hexagonal InGaO3 | r2SCAN+rVV10 | net magnetic moment μ 0.00 Bohr magnetons per atom
WC-type ZrSe (P-6m2) | GGA-PBEsol | net magnetic moment μ 0.00 Bohr magnetons per atom
Ta4CN (C2/m) | r²SCAN | net magnetic moment μ 0.00 Bohr magnetons per atom
Mg2Pd21P6 (Fm-3m) | r²SCAN | net magnetic moment μ 0.00 Bohr magnetons per atom
ScTi15S32 (R-3m) | r2SCANh | net magnetic moment μ 0.00 Bohr magnetons per atom
Na2TlSb (Fm-3m) | r2SCAN+rVV10 | net magnetic moment μ 0.00 Bohr magnetons per atom
NaBa3In (Cmcm) | r2SCAN+rVV10 | net magnetic moment μ 0.00 Bohr magnetons per atom
LaZn11 (I41/amd) | revTPSS | net magnetic moment μ 0.00 Bohr magnetons per atom
V2P3O10 (P21/m) | r2SCAN+rVV10 | net magnetic moment μ 0.00 Bohr magnetons per atom
KZnAs (P63/mmc) | r²SCAN | net magnetic moment μ 0.00 Bohr magnetons per atom
WMn3Ni12 (Im-3m) | r²SCAN | net magnetic moment μ 1.04 Bohr magnetons per atom
CaTiGeO5 (C2/c) | HSE | net magnetic moment μ 0.00 Bohr magnetons per atom
ZrOTe (P4/nmm) | r2SCAN+D4 | net magnetic moment μ 0.00 Bohr magnetons per atom
PbPdO2 (Imma) | r²SCAN | net magnetic moment μ 0.00 Bohr magnetons per atom
Eu7Er8TaTe16 (R-3m) | r2SCAN+rVV10 (remark: 4f moments left out) | net magnetic moment μ 0.27 Bohr magnetons per atom
Pr2Ni2Tl (Cmmm) | r²SCAN (remark: 4f moments left out) | net magnetic moment μ 0.00 Bohr magnetons per atom